| Formula | Symmetry | Method | Mean hole mass [mₑ] |
|---|---|---|---|
| LiInS2 | Pna21 | r²SCAN, averaged at 300 K | 1.59 |